DFT results

DFT-r2SCAN run on trigonal titanium platinum nickel germanide Ti3Pt2NiGe3(11-20) surface (#156), 8.2-Å-thick slab finished: VBM depth below vacuum = 4.29 eV
DFT-r2SCAN run on monoclinic SrTeO4(010) surface (#13), 6.0-Å-thick slab finished: VBM depth below vacuum = 5.81 eV
DFT-r2SCAN run on tetragonal silver zinc vanadium oxide AgZnVO4(100) surface (#82), 12.6-Å-thick slab finished: VBM depth below vacuum = 7.15 eV
SCAN+rVV10 run on Sr2ScBiO6 (P21/c), (010) surface, 11.6 Å film finished: VBM depth below vacuum = 6.20 eV
DFT-r2SCAN run on monoclinic MgCu2SiSe3Te(010) surface (#8), 4.1-Å-thick slab finished: VBM depth below vacuum = 5.66 eV
DFT-r2SCAN run on monoclinic copper mercury indium sulfide Cu2HgIn2S5(010) surface (#8), 3.9-Å-thick slab finished: VBM depth below vacuum = 5.06 eV
HISS run on tetragonal CdZn2SSe2(100) surface (#119), 6.0-Å-thick slab finished: VBM depth below vacuum = 6.46 eV
DFT (LDA) run on tetragonal calcium magnesium phosphide CaMgP(100) surface (#139), 4.1-Å-thick slab finished: VBM depth below vacuum = 3.21 eV
DFT-HSE06 run on orthorhombic MgLaNO(100) surface (#29), 5.7-Å-thick slab finished: VBM depth below vacuum = 3.86 eV
HSE06+D3(BJ) run on monoclinic Ta2W2S7Se (#8), 2D slab, 1L (remark: doubtful) finished: VBM depth below vacuum = 6.09 eV
TASK run on La2SnO5 (Pbam), (100) surface, 9.8 Å film finished: VBM depth below vacuum = 5.77 eV
DFT-r2SCAN run on orthorhombic Sr3AsBi(100) surface (#59), 4.8-Å-thick slab finished: VBM depth below vacuum = 2.85 eV
DFT-r2SCAN run on monoclinic CdSbP(100) surface (#5), 4.4-Å-thick slab finished: VBM depth below vacuum = 4.67 eV
DFT-r2SCAN run on trigonal magnesium beryllium phosphide MgBe2P2(10-11) surface (#164), 14.0-Å-thick slab finished: VBM depth below vacuum = 4.30 eV
HSEsol run on perite (PbBiO2Cl), (110) slab, 10.2-Å-thick slab finished: VBM depth below vacuum = 6.01 eV
MS1 run on tetragonal cesium bromide CsBr2(110) surface (#139), 13.8-Å-thick slab finished: VBM depth below vacuum = 5.78 eV
DFT-PBEsol run on beta-NaN3(10-10) surface, 10.5-Å-thick slab finished: VBM depth below vacuum = 4.08 eV
r2SCAN+D3(BJ)-ATM run on AgAuCl4, neutral Cl vacancy (1-fold site) in a sheet, 36-atom cell finished: VBM depth below vacuum = 6.98 eV
MS-B86bl run on cesium selenide Cs2Se, film, in (010) orientation,, thickness of about 10 Å, with substitution of the outermost Cs by K finished: VBM depth below vacuum = 3.00 eV
PBE0@PBE run on Ba2TlPCl2 (P-6m2), (11-20) surface, 8.9 Å film finished: VBM depth below vacuum = 3.60 eV
DFT-PBEsol run on orthorhombic ScTaCo2Bi2 intermetallic (#31), (010) slab, 8.6-Å-thick slab finished: VBM depth below vacuum = 4.23 eV
r2SCAN+D3(BJ) run on orthorhombic gallium tantalum oxide GaTaO4(010) surface (#60), 11.6-Å-thick slab finished: VBM depth below vacuum = 7.35 eV
DFT-r2SCAN run on monoclinic PbSeO4(001) surface, 10.5-Å-thick slab finished: VBM depth below vacuum = 7.85 eV
r2SCAN+D3(BJ) run on rhombohedral PtPd2Te3Se3 (#146), 2D slab, 1L (remark: doubtful) finished: VBM depth below vacuum = 4.83 eV
r2SCAN+SOC run on CdCl2-type CoCl2 (R-3m), sheet, 2 layers finished: VBM depth below vacuum = 6.90 eV
DFT-HSE06 run on Cd4MnS4Se (I-4), (100) surface, 18.3 Å film finished: VBM depth below vacuum = 6.14 eV
HISS run on orthorhombic SrYAgSTe2(010) surface (#63), 14.3-Å-thick slab finished: VBM depth below vacuum = 4.10 eV
DFT-PBEsol run on tetragonal zirconium lead oxide ZrPbO4(100) surface (#109), 10.4-Å-thick slab finished: VBM depth below vacuum = 7.15 eV
DFT-HSE06 run on monoclinic Bi3AsS3(010) surface (#11), 8.2-Å-thick slab finished: VBM depth below vacuum = 5.27 eV
HSE06+D3(BJ) run on rhombohedral tin arsenide SnAs (#160), 2D slab, 3 monolayers (remark: doubtful) finished: VBM depth below vacuum = 4.94 eV
DFT-r2SCAN run on monoclinic La2Si2O7(110) surface (#12), 11.4-Å-thick slab finished: VBM depth below vacuum = 5.62 eV
r2SCAN+D3(BJ) run on dehydroxylated pyrophyllite (Al2Si4O11) (#2), 2D slab, 2 monolayers finished: VBM depth below vacuum = 7.27 eV